DFT results

PBEsol gives B-substituted wurtzite Al₀.₆₇Sc₀.₃₃N (16.7% cation-site substitution) ((0001) film, in-plane biaxial strain +1%, a single quasi-random Al₂₄Sc₁₆B₈N₄₈ configuration) (remark: the same calculation in HSE06 missed its lab check) a calculated electronic band gap (counting any defect levels) of 2.04 eV.
r2SCAN gives Al₀.₈₃Sc₀.₁₇N in the flat-layer P6_3/mmc-type hexagonal structure (planarity imposed), 16.7% of cation sites occupied by Y (fully relaxed, single Al₃₂Sc₈Y₈N₄₈ SQS) (remark: the same calculation in HSE06 missed its lab check) a calculated electronic band gap (counting any defect levels) of 1.94 eV.